DFT results

- monoclinic InNbO2S2 (P21, #4), (001) in-plane biaxial strain of +1.6%: PBEsol energy relative to the unstrained structure 3.689 meV atom⁻¹, mean biaxial stress (tension positive) 2.517 GPa
- ScInN2 (P3m1), +1.2% biaxial strain in the (0001) plane: MACE-MPA-0 (machine-learned potential) energy relative to the unstrained structure 2.731 meV atom⁻¹, mean biaxial stress (tension positive) 2.328 GPa
- marcasite-type RuAs2 (Pnnm), +2.4% biaxial strain in the (001) plane: PW91 energy relative to the unstrained structure 22.17 meV atom⁻¹, mean biaxial stress (tension positive) 8.258 GPa
- CdHgSTe (R3m), -1.5% biaxial strain in the (0001) plane: PET-OMAD-S (machine-learned potential) energy relative to the unstrained structure 3.093 meV atom⁻¹, mean biaxial stress (tension positive) -1.135 GPa
- orthorhombic TiRu3O8 (Immm, #71), +1.6% (001) biaxial strain, out-of-plane dimension fixed: GFN1-xTB (tight binding) energy relative to the unstrained structure 6.843 meV atom⁻¹, mean biaxial stress (tension positive) 6.139 GPa
- orthorhombic ordered Sn0.25Si0.75O2 (Pmm2, #25), uniaxially strained by -2% along [001]: PET-MAD-S 1.6 (machine-learned potential) energy relative to the unstrained structure 6.179 meV atom⁻¹, σ_uniaxial (tensile > 0) -11.27 GPa
- tetragonal BaSrHf2O6 (P4/mmm, #123), +1.6% (001) biaxial strain, out-of-plane dimension fixed: MACE-MPA-0 (machine-learned potential) energy relative to the unstrained structure 8.828 meV atom⁻¹, mean biaxial stress (tension positive) 5.827 GPa
- Cd2SeS (P-4m2), +0.75% biaxial strain in the (001) plane: Stillinger-Weber (force field) energy relative to the unstrained structure 0.959 meV atom⁻¹, mean biaxial stress (tension positive) 0.772 GPa
- orthorhombic K3TaNb2O9 (Cmmm, #65), uniaxially strained by +1% along [010]: PBEsol energy relative to the unstrained structure 0.994 meV atom⁻¹, σ_uniaxial (tensile > 0) 2.723 GPa
- In3GaPAs3 (R3m), +3% uniaxial strain along [11-20]: PW91 energy relative to the unstrained structure 5.090 meV atom⁻¹, σ_uniaxial (tensile > 0) 1.974 GPa
- NbWSi4 (C2/m), -1.5% uniaxial strain along [010]: PET-OMAD-S (machine-learned potential) energy relative to the unstrained structure 2.438 meV atom⁻¹, σ_uniaxial (tensile > 0) -3.797 GPa
- epsilon-triiron nitride, (11-20) in-plane biaxial strain of -1%: PBEsol (remark: doubtful) energy relative to the unstrained structure 2.433 meV atom⁻¹
- orthorhombic ordered W0.75Mo0.25O3 (Pmm2, #25), uniaxially strained by -3% along [010]: PBEsol (remark: doubtful) energy relative to the unstrained structure 8.645 meV atom⁻¹
- orthorhombic TiTaRe2 (Pmmm, #47), (010) in-plane biaxial strain of +2%: PET-OMAD-S (machine-learned potential) energy relative to the unstrained structure 12.04 meV atom⁻¹, mean biaxial stress (tension positive) 6.211 GPa
- orthorhombic zinc metasilicate (Ibam, #72), -2.25% (001) biaxial strain, out-of-plane dimension fixed: PBE energy relative to the unstrained structure 3.471 meV atom⁻¹, mean biaxial stress (tension positive) -1.002 GPa
- Tl9Sb2AsS9 (P3m1), +3% biaxial strain in the (11-20) plane: PBE energy relative to the unstrained structure 2.713 meV atom⁻¹, mean biaxial stress (tension positive) 0.482 GPa
- monoclinic ThCN (C2/m, #12), +2% (100) biaxial strain, out-of-plane dimension fixed: SevenNet-l3i5 (machine-learned potential) energy relative to the unstrained structure 9.352 meV atom⁻¹, mean biaxial stress (tension positive) 4.097 GPa
- monoclinic ordered W0.75Mo0.25Si2 (C2/m, #12), (010) in-plane biaxial strain of +1.5%: PET-OMat-S (machine-learned potential) energy relative to the unstrained structure 9.625 meV atom⁻¹, mean biaxial stress (tension positive) 7.268 GPa
- CaTaNb2O6 (Amm2), -4.5% biaxial strain in the (100) plane: CHGNet 0.3.0 (machine-learned potential) (remark: doubtful: it relaxed to a cell whose proportions differ from the given one's by over 8%) energy relative to the unstrained structure 46.48 meV atom⁻¹, mean biaxial stress (tension positive) -13.06 GPa
- orthorhombic barium indate, +2% strain along [100], no Poisson relaxation: PBEsol energy relative to the unstrained structure 2.755 meV atom⁻¹, σ_uniaxial (tensile > 0) 2.907 GPa
- orthorhombic Zr4Cu4HgGe (Cmmm, #65), (010) in-plane biaxial strain of +0.5%: SevenNet-0 (machine-learned potential) energy relative to the unstrained structure 0.397 meV atom⁻¹, mean biaxial stress (tension positive) 0.729 GPa
- Fe2RhCo (Cmcm), +3% biaxial strain in the (001) plane: PET-OMat-S (machine-learned potential) energy relative to the unstrained structure 20.37 meV atom⁻¹, mean biaxial stress (tension positive) 8.197 GPa
- orthorhombic Y3BiO4Se2 (Amm2, #38), (010) in-plane biaxial strain of +0.5%: LDA energy relative to the unstrained structure 0.505 meV atom⁻¹, mean biaxial stress (tension positive) 0.942 GPa
- double perovskite Cs2InSbBr6, (111) in-plane biaxial strain of -3%: PBEsol energy relative to the unstrained structure 3.577 meV atom⁻¹, mean biaxial stress (tension positive) -0.477 GPa